Calculated properties

Compound  Space group  Method  Calculated bandgap [eV]
NbCeTlO5  C2/c, no. 15  hybrid DFT (HSE06)  3.46
BaLu2CuO5  Pnma  hybrid DFT (HSE06)  3.71
LaCeBr5  P21/m  hybrid DFT (HSE06)  0.86
GaLi4F7  F-43m, no. 216  hybrid DFT (HSE06)  8.75
BeF2  P6222  hybrid DFT (HSE06)  10.43
CaGaAl  C2/m  DFT (r2SCAN)  0.00
Mg2CaAs2  P-3m1, no. 164  GW (G0W0 from r²SCAN)  2.49
IrPtGe  F-43m  DFT (r2SCAN)  0.00
KCd3Cl7·4H2O  P21/m  hybrid DFT (HSE06)  4.98
TiYS3  Pnma, no. 62  hybrid DFT (HSE06)  1.17
Ti2Eu2O7 pyrochlore  -  hybrid DFT (HSE06)  3.14
Fe2MnI6Br2  P-3, no. 147  hybrid DFT (HSE06)  1.98